Computed values

Ni3InSnS2 (nickel indium tin sulfide) (R-3m) / r²SCAN / cell volume per atom 16 Å^3/atom
La2Ru3IrGe4 (P-4m2) / r²SCAN / cell volume per atom 19 Å^3/atom